| crystal | system | method | remark | length of the new Ge-F bond in the product [Å] |
|---|---|---|---|---|
| Si₀.₅Ge₀.₅(100)-2×1 capped with one F per dimer atom | etch step (*Ge)SiF3 + F2(g) → *GeF + SiF4(g) (F2 breaking the last Si-Ge back bond; once the site has reacted with 2 F2), at a site where one Si atom starts bonded to F at 1.56, F at 1.59, F at 1.59, Ge at 2.36 Å, 1.22 nm² cell | r2SCAN+rVV10 | one random arrangement of the alloy | 1.78 |